Simulation summary

trinickel silicide (Ni₃Si) (space group No. 221), vacancy-mediated W diffusion, substitutional on the Ni site, paired with V_Ni | RPBE on r²SCAN geometries (remark: the same calculation in r2SCAN missed its lab check; an upper bound) | activation energy of diffusion at a fixed vacancy concentration 0.64 eV
Ti₂CN (space group No. 141), vacancy-mediated Ca diffusion, ordered alloy, substitutional on the Ti site, paired with a Ti vacancy | PBEsol on r²SCAN geometries (remark: the same calculation in r2SCAN missed its lab check) | activation energy of diffusion at a fixed vacancy concentration 4.49 eV
IrAl (space group No. 221), vacancy-mediated Rh diffusion, substitutional on the Ir site, paired with V_Ir | PBEsol on r²SCAN geometries (remark: the same calculation in r2SCAN missed its lab check; an upper bound) | activation energy of diffusion at a fixed vacancy concentration 4.83 eV
Nb4N3 (space group I4/mmm), Cr migration by the vacancy mechanism, on Nb's site, paired with a vacancy of Nb | PBEsol on r²SCAN geometries (remark: the same calculation in r2SCAN missed its lab check) | activation energy of diffusion at a fixed vacancy concentration 3.05 eV
RuTi (space group No. 221), vacancy-mediated Ta diffusion, from substitutional Ta on the Ru sublattice plus an Ru vacancy, the most stable pair having Ta on an Ti site | r²SCAN (remark: this method missed its lab check; an upper bound) | activation energy of diffusion at a fixed vacancy concentration 4.16 eV
ruthenium monosilicide (RuSi) (space group No. 221), vacancy-mediated Rh diffusion, substitutional on the Ru site, paired with V_Ru | r²SCAN (remark: this method missed its lab check; an upper bound; sensitive to the numerical settings) | activation energy of diffusion at a fixed vacancy concentration 4.04 eV